DFT results

Calculations on I$_8$Br$_3$Cl [P1] with optB86b-vdW (remark: doubtful: it includes the strain energy of another functional's geometry) yield an alloy formation enthalpy from the C2 parent compounds I$_2$Br and I$_2$Cl of 0.663 meV per atom.
Calculations on I$_4$BrCl [C2] with optB86b-vdW (remark: doubtful: it includes the strain energy of another functional's geometry) yield an alloy formation enthalpy from the C2 parent compounds I$_2$Br and I$_2$Cl of 1.586 meV per atom.